Calculations on orthorhombic Mg3Sc6HfTi2 [Cmmm, #65] with PBEsol (remark: doubtful: it relaxed to a cell whose proportions differ from the given one's by over 8%) yield a longitudinal wave speed cL in a polycrystal of 5.198 km/s, a S-wave velocity of the polycrystalline material of 2.929 km/s and a θD from elastic constants of 347.7 K.